DFT results

* bare W(110), tetrakis(ethylmethylamido)hafnium adsorbed on a full inhibitor layer of acetic acid (bound by AcOH → C2H3O2* + ½ H2; 7.4 per nm²), less one molecule per cell,, 1.48 nm² cell, gas at 10 Pa: transition-state theory on optB88-vdW//r2SCAN+rVV10 (remark: not checked against measurements; with estimated vibrations) log10(equilibrium coverage) of the molecularly adsorbed species at 250 °C, as a fraction of sites and with reactions neglected -9.9
* gas-phase abstraction pathway from RhCl3 + H to RhCl2 + HCl: CCSD(T)//ωB97X-D3(BJ) (remark: the same calculation in ωB97M-V missed its lab check on transition metals' reaction enthalpies; a ground state's spin is unsure; a large T1 diagnostic) ΔH of reaction at 298 K -230.2 kJ/mol